Calculated properties

PET-OMAD-S (machine-learned potential) predicts that the (1 0 0) surface plane of Pb2Sn2S3Te (#2) (20.7 Å film) (remark: doubtful: the cells may differ in a second way, such as a distortion that only some of them made, so their differences needn't come from the stated change) has a surface energy of 0.45 J m⁻². HISS predicts that the (10-10) surface of La3Pt2NiIn3 (P-62m) (6.6 Å film) (remark: doubtful: it includes the strain energy of another functional's geometry) has a surface energy of 1.18 J m⁻². vdW-DF2 predicts that the (1 1 0) surface plane of La5Ag3 (#123) (8.0 Å film) (remark: doubtful: it includes the strain energy of another functional's geometry) has a surface energy of 0.78 J m⁻². r2SCAN gives the (0 1 0) surface plane of Ta3Al (#63) (4.7 Å film) a surface energy of 2.46 J m⁻². PBEsol gives the (1 0 0) surface plane of Ru2CuAl3 (#129) (6.3 Å film) a surface energy of 2.02 J m⁻². SOGGA predicts that the (110) surface of SrNiIn4 (Cmcm) (8.6 Å film) (remark: doubtful: it includes the strain energy of another functional's geometry) has a surface energy of 0.99 J m⁻². PET-OMAD-S (machine-learned potential) predicts that the (11-20) surface plane of KBiSTe (#160) (6.4 Å film) has a surface energy of 0.46 J m⁻². r2SCAN predicts that the (010) surface of Ca2NiCuSn4 (Amm2) (10.9 Å film) has a surface energy of 0.74 J m⁻². HSE06 gives the (10-10) surface plane of KBiTe2 (#166) (7.8 Å film) (remark: doubtful: it includes the strain energy of another functional's geometry) a surface energy of 0.33 J m⁻². PET-OMat-S (machine-learned potential) gives the (10-10) surface plane of Pd2Ga2Al (#164) (11.0 Å film) a surface energy of 1.24 J m⁻². r2SCAN predicts that the (1 0 0) surface plane of Pt2Ni5 (#12) (4.0 Å film) has a surface energy of 2.36 J m⁻². r2SCAN+D4 predicts that the (010) surface of Zn3SeTe2 (Cc) (6.3 Å film) has a surface energy of 0.47 J m⁻². optPBE-vdW gives the (1 1 0) surface plane of NaLiZnSe2 (#12) (15.2 Å film) (remark: doubtful: it includes the strain energy of another functional's geometry) a surface energy of 0.53 J m⁻². PET-OMat-S (machine-learned potential) predicts that the (11-20) surface plane of MnFe2Ni (#187) (3.7 Å film) has a surface energy of 2.52 J m⁻². OFR2 gives the (1 1 0) surface plane of IrRh2Al3 (#123) (8.4 Å film) (remark: doubtful: it includes the strain energy of another functional's geometry) a surface energy of 2.04 J m⁻². optB88-vdW predicts that the (1 1 0) surface plane of TiRu2Si (#225) (14.7 Å film) (remark: doubtful: it includes the strain energy of another functional's geometry) has a surface energy of 2.58 J m⁻². LDA gives the (0 1 0) surface plane of CsSnF2Br (#8) (10.7 Å film) (remark: doubtful: it includes the strain energy of another functional's geometry) a surface energy of 0.16 J m⁻². MACE-MPA-0 (machine-learned potential) predicts that the (1 0 0) surface plane of Tl2MnSnTe4 (#121) (8.4 Å film) (remark: not the ground state) has a surface energy of 0.09 J m⁻². EAM (force field) gives the (1 0 0) surface plane of AgAl (#123) (4.3 Å film) a surface energy of 1.14 J m⁻². PET-OMAD-S (machine-learned potential) predicts that the (1 1 1) surface plane of Mg6Ga2N (#225) (9.9 Å film) has a surface energy of 0.68 J m⁻². vdW-DF predicts that the (1 1 0) surface plane of ScPt2Zn (#123) (4.7 Å film) has a surface energy of 1.18 J m⁻². optB86b-vdW predicts that the (11-20) surface of KIrS2 (R-3m) (9.3 Å film) (remark: doubtful: it includes the strain energy of another functional's geometry) has a surface energy of 1.10 J m⁻². HISS gives the (1 0 0) surface plane of YbMn2Ge2 (#139) (3.9 Å film) (remark: doubtful: it includes the strain energy of another functional's geometry) a surface energy of 1.09 J m⁻². PET-OMat-S (machine-learned potential) predicts that the (11-20) surface plane of FeCo6Pd (#156) (5.0 Å film) has a surface energy of 2.20 J m⁻².